formula & system & method & remark & relative decrease in lattice thermal conductivity κL at 300 K [%] & excess thermal resistivity at 300 K [m K/kW] \\
\hline
4H-silicon carbide & substitutional magnesium impurity at the silicon site (Mg_Si), 4H polytype, quasicubic silicon site, -2 charge state, defect density 1 × 10²⁰ cm⁻³, without phonon-electron scattering, orientational average & PBEsol (partly with r²SCAN force constants) + T-matrix and Boltzmann transport & the same calculation in r2SCAN missed its lab check on dopants that give free carriers; the defect's scattering is probably a little low & 32 & 1.1 \\